Simulation summary

orthorhombic Pca2₁ Hf0.5Zr0.5O2, film constrained in plane to the (101) net of the polar phase, biaxially strained by 0%, own lowest-energy orientation, alloy modeled by one Hf16Zr16O64 SQS; r²SCAN+rVV10; average effective coordination number of Hf 6.8; mean bond distance of Hf to its bonded neighbours 2.133 Å; average effective coordination number of Zr 6.8; mean bond distance of Zr to its bonded neighbours 2.145 Å; average effective coordination number of O 3.4; mean bond distance of O to its bonded neighbours 2.138 Å
short-circuited Mo(110)/wurtzite Al0.75Y0.25N(0001)/Mo(110) capacitor, 8 cation planes thick, ordered alloy with zigzag chains of the minority cation, bcc Mo strained to the film, single domain; r²SCAN+rVV10 (remark: not checked against measurements; the electrode is strained by up to 5.1%; an interface reacted); E_⊥ in the film (normal to the film plane, negative if opposing P) 4.1 MV/cm